Calculated properties

formula & system & method & remark & result \\
\hline
isolated system of one neutral silver atom and one neutral indium atom & head-on approach along the lowest potential curve found, at the stated c.m. energy & scalar-relativistic ωB97M-V & not checked against measurements & distance of closest approach at 1000 eV 0.713 Å; distance of closest approach at 3000 eV 0.515 Å \\
isolated system of one neutral copper atom and one neutral tantalum atom & head-on approach along the lowest potential curve found, at the stated c.m. energy & scalar-relativistic LDA & not checked against measurements; lacks spin-orbit coupling, which matters here & distance of closest approach at 1 eV 1.751 Å; distance of closest approach at 3 eV 1.669 Å; distance of closest approach at 10 eV 1.506 Å; distance of closest approach at 30 eV 1.303 Å; distance of closest approach at 100 eV 1.067 Å \\
isolated system of one neutral nickel atom and one neutral mercury atom & head-on approach along the lowest potential curve found, at the stated c.m. energy & scalar-relativistic PBE0 & not checked against measurements & distance of closest approach at 1000 eV 0.661 Å; distance of closest approach at 3000 eV 0.4856 Å \\
isolated system of one neutral carbon atom and one neutral rhodium atom & head-on approach along the lowest potential curve found, at the stated c.m. energy & scalar-relativistic PBE0 & not checked against measurements & distance of closest approach at 1000 eV 0.4053 Å; distance of closest approach at 3000 eV 0.2616 Å \\